Calculated properties

interstitial B at the Σ9 (221)[1-10] symmetric tilt grain boundary in CsCl-type NiAl, boundary decorated with one B atom per 0.25 nm², elongated along its normal at 0 K with the cross-section held fixed, bicrystal cell of 56 sites, smallest width 4.0 Å, interboundary distance 14 Å by r2SCAN (remark: not checked against measurements; a lower structure of the boundary may exist) => last normal stress before it first gives way 17.7 GPa